DFT results

formula, functional, remark, result
CH at the Se site of a free-standing CdI2-type (1T) PtSe₂ monolayer, HSE06, a hybrid suits the metal reservoir poorly; not checked against measurements, "formation energy when neutral (from graphite, H2 gas and solid Se) 3.36 eV"
Nb on W's site beside a vacancy of S in free-standing monolayer 2H-WS2, HSE06, "a lower bound, as the guest's own compounds aren't counted; not checked against measurements", "energy of formation when neutral, tungsten-rich, taking niobium from its bcc crystal 1.01 eV; energy of formation when neutral, sulfur-rich, taking niobium from its bcc crystal -0.36 eV"
Fe_W–H_ad complex in free-standing monolayer 2H-WSe₂, rev-vdW-DF2, the same atoms are lower as another defect; its spin or shape changed in this method; not checked against measurements, "formation energy when neutral (from bcc Fe, H2 gas and bcc W) 2.65 eV"
Sn on Se's site in free-standing monolayer 2H-MoSe2, rev-vdW-DF2, "a lower bound, as the guest's own compounds aren't counted; not checked against measurements", "E_form (neutral, Mo-rich, α-Sn reservoir) 1.64 eV; E_form (neutral, Se-rich, α-Sn reservoir) 2.56 eV"
Bi-for-Ga substitution in a freestanding monolayer of GaSe, rev-vdW-DF2, "a lower bound, as the guest's own compounds aren't counted; not checked against measurements", "neutral defect formation energy under Ga-rich conditions, with μ_Bi referenced to solid Bi 1.92 eV; neutral defect formation energy under Se-rich conditions, with μ_Bi referenced to solid Bi 0.86 eV"
Si_B defect in a freestanding h-BN monolayer, HSE06, depends on the cell's size; not checked against measurements, formation energy when neutral (from diamond-structure Si and α-B) 3.10 eV
"Mo-doped Janus 2H-MoSSe monolayer, Mo on the Se sublattice, free-standing", r2SCAN+rVV10, not checked against measurements, formation energy when neutral (from bcc Mo and solid Se) 4.87 eV
Si_S point defect in suspended monolayer 1T-HfS₂, r2SCAN+rVV10, "a lower bound, as the guest's own compounds aren't counted; not checked against measurements", "formation energy of the neutral defect under Hf-rich conditions, with μ_Si referenced to diamond-structure Si 2.72 eV; formation energy of the neutral defect under S-rich conditions, with μ_Si referenced to diamond-structure Si 5.32 eV"
Nb on Mo's site beside an adatom of H in free-standing monolayer 2H-MoTe2, rev-vdW-DF2, the same atoms are lower as another defect; not checked against measurements, "formation energy when neutral (from bcc Nb, H2 gas and bcc Mo) 0.03 eV"
Sc substituting for Mo in free-standing monolayer 2H-MoS₂, rev-vdW-DF2, not checked against measurements, E^f[D^0] with hcp Sc and bcc Mo as reservoirs 0.53 eV
monolayer phosphorene (free-standing) containing O_P, r2SCAN+rVV10, not checked against measurements, formation energy when neutral (from O2 gas and black P) -0.82 eV; formation energy when neutral (with P from the monolayer itself and the rest from the elements) -0.73 eV
"C-doped Janus 2H-WSSe monolayer, C on the Se sublattice, free-standing", r2SCAN+rVV10, not checked against measurements, formation energy when neutral (from graphite and solid Se) 3.05 eV